DFT results

[DD-r2SCAN] InGaZnO4 (IGZO) [P2/m], technetium-for-gallium substitution, ordered-cation model, N↑ − N↓ equivalent to 3 μB at q = +1 and 4 μB at q = 0 (remark: such values missed their lab check): emission width at 0 K (hole capture at charge 0) = 0.53 eV